DFT results

According to PBEsol, Ta substituting for V in VFeBi [F-43m] (1 in 8) has a length of lattice vector a of 5.879 Å, a mean distance between the dopant and its 4 nearest neighbours of 2.562 Å and a change in cell volume per atom of 1.109 %. At the PBE+D3(BJ) level, an I(S) center in Al2 S1 Se1 [P-6m2, no. 187] (1 in every 18 substituted) shows a length of lattice vector a of 3.649 Å, a cell parameter along the c axis of 16.10 Å, a mean distance between the dopant and its 3 nearest neighbours of 2.767 Å and a change in cell volume per atom of 0.726 %. According to PBEsol, a Ge(Si) center in As1 Si1 Ta1 [P4/nmm, no. 129] (1 in every 8 substituted) has a length of lattice vector a of 3.490 Å, a cell parameter along the c axis of 7.854 Å, a mean distance between the dopant and its 8 nearest neighbours of 2.583 Å and a change in cell volume per atom of 0.585 %. According to PBE+D3(BJ), a Cl(S) center (next to 3 Zr) in Hf1 S2 Se2 Zr1 [P3m1, no. 156] (1 in every 8 substituted) has a length of lattice vector a of 3.660 Å, a cell parameter along the c axis of 11.90 Å, a mean distance between the dopant and its 3 nearest neighbours of 2.669 Å and a change in cell volume per atom of -0.062 %. At the PBEsol level, Ge1 Si1 Zr2 [Pmn2_1, no. 31] shows a length of lattice vector a of 3.823 Å, a b of 6.995 Å, a cell parameter along the c axis of 5.323 Å, a D_calc of 6.606 g/cm³, an average nearest-neighbor distance of 2.630 Å and a minimum nearest-neighbour distance of 2.539 Å. According to PBE, BiCu [P63/mmc] has a length of lattice vector a of 4.421 Å, a cell parameter along the c axis of 5.189 Å, a D_calc of 10.31 g/cm³, an average nearest-neighbor distance of 2.729 Å and a minimum nearest-neighbour distance of 2.595 Å. At the PBEsol level, N substituting for O (12-fold site) in La2O3 [C2/m] (under -4.5% of biaxial strain in the (11-20) plane, 1 in 15) shows a length of lattice vector a of 6.459 Å, a b of 4.130 Å, a cell parameter along the c axis of 5.764 Å, a mean distance between the dopant and its 12 nearest neighbours of 2.860 Å and a change in cell volume per atom of 0.727 %. At the PBEsol level, Al2 N1 P1 [P3m1, no. 156] shows a length of lattice vector a of 3.466 Å and a cell parameter along the c axis of 5.772 Å. At the r2SCAN level, MoSiC2 [P3m1] shows a length of lattice vector a of 3.115 Å and a cell parameter along the c axis of 10.99 Å. At the rVV10 level, As substituting for Te in WVSe2Te2 [P-6m2] (1 in 8) shows a length of lattice vector a of 3.450 Å, a cell parameter along the c axis of 13.63 Å, a mean distance between the dopant and its 3 nearest neighbours of 2.487 Å and a change in cell volume per atom of -1.699 %. At the PBEsol level, Ga1 In1 O3 [Cm, no. 8] shows a length of lattice vector a of 12.20 Å, a b of 3.179 Å, a cell parameter along the c axis of 6.433 Å, a D_calc of 6.445 g/cm³, an average nearest-neighbor distance of 1.955 Å and a β (conventional cell) of 106.1 °. At the PBE level, a Sn(Cr) center in fcc chromium dihydride (1 in every 8 substituted) (remark: not the ground state) shows a length of lattice vector a of 4.402 Å, a mean distance between the dopant and its 8 nearest neighbours of 2.375 Å and a change in cell volume per atom of 22.78 %. At the PBE level, a Nb(Ti) center in C3 Hf2 Ti1 [P-3m1, no. 164] (1 in every 4 substituted) shows a length of lattice vector a of 3.230 Å, a cell parameter along the c axis of 7.893 Å, a mean distance between the dopant and its 6 nearest neighbours of 2.244 Å and a change in cell volume per atom of 0.624 %. At the PBE level, an O(N) center (site 4 of 4) in C2 N4 Nb3 Ta3 [Pm, no. 6] (x_O = 8.33%) shows a length of lattice vector a of 5.221 Å, a b of 5.869 Å, a cell parameter along the c axis of 5.304 Å, a mean distance between the dopant and its 5 nearest neighbours of 2.196 Å and a change in cell volume per atom of 0.004 %. At the PBE+D3(BJ) level, Ge substituting for Bi (next to 1 Se and 5 Te) in BiSbSeTe2 [P1] (1 in 6) shows a length of lattice vector a of 4.205 Å, a b of 7.285 Å, a cell parameter along the c axis of 10.22 Å, a mean distance between the dopant and its 6 nearest neighbours of 2.961 Å and a change in cell volume per atom of -2.280 %. At the PBE level, Zr3NbTi4Si8 [Pmm2] shows a length of lattice vector a of 3.739 Å, a b of 7.640 Å, a cell parameter along the c axis of 9.010 Å, a D_calc of 5.050 g/cm³, an average nearest-neighbor distance of 2.644 Å and an avg. distance from Zr to its 12 NNs of 2.901 Å. According to PBE, Pd1 Pt1 Si2 Ti2 [Pmn2_1, no. 31] has a length of lattice vector a of 3.806 Å, a b of 6.361 Å and a cell parameter along the c axis of 7.411 Å. At the PBE+D3(BJ) level, AgAlCl4 (silver tetrachloroaluminate) [C2/m, no. 12] shows a length of lattice vector a of 11.60 Å, a b of 3.501 Å, a cell parameter along the c axis of 6.801 Å, a D_calc of 3.428 g/cm³, an average nearest-neighbor distance of 2.393 Å and a β (conventional cell) of 104.0 °. At the PBE level, Nb8CN7 [P-3m1] shows a length of lattice vector a of 5.995 Å and a cell parameter along the c axis of 5.534 Å. At the PBE level, a Zn(Ga) center (site 1 of 2) in As2 Ga1 In1 [Amm2, no. 38] (1 in every 8 substituted) shows a length of lattice vector a of 4.190 Å, a b of 16.87 Å, a cell parameter along the c axis of 11.97 Å, a mean distance between the dopant and its 4 nearest neighbours of 2.486 Å and a change in cell volume per atom of -0.425 %. At the rVV10 level, a Ge(Sb) center in Nb1 S4 Sb1 [P-6m2, no. 187] (x_Ge = 11.1%) shows a length of lattice vector a of 3.496 Å, a cell parameter along the c axis of 12.23 Å, a mean distance between the dopant and its 6 nearest neighbours of 2.530 Å and a change in cell volume per atom of -1.127 %. At the PBE level, S1 Se2 Zn3 [Imm2, no. 44] shows a length of lattice vector a of 3.987 Å, a b of 11.97 Å and a cell parameter along the c axis of 5.635 Å. According to PBE, Al1 In1 N3 Sc1 [Imm2, no. 44] has a length of lattice vector a of 3.125 Å, a b of 4.516 Å, a cell parameter along the c axis of 9.388 Å, a D_calc of 5.734 g/cm³, an average nearest-neighbor distance of 2.141 Å and an avg. distance from Al to its 6 NNs of 2.154 Å. According to PBEsol, HfZrSi2O8 [I-4] has a length of lattice vector a of 4.726 Å and a cell parameter along the c axis of 10.41 Å.